Compound & Method & log10(k$_f$/s⁻¹) at 200 °C & log10(k$_f$/s⁻¹) at 300 °C & log10(k$_f$/s⁻¹) at 400 °C & Common logarithm of the rate constant of the back reaction in s⁻¹ per site, at 300 °C and unit coverages & log10 of the fraction of gas-phase collisions with the surface that lead to reaction at 300 °C \\
\hline
reaction Ru(C2H5)Cp(CO)2* → Ru(CH3CH)Cp(CO)2* + H* on Ru(10-15) & harmonic transition-state theory on RPBE//rev-vdW-DF2 & 11.1 & 11.5 & 11.8 & 5.2 & -1.5 \\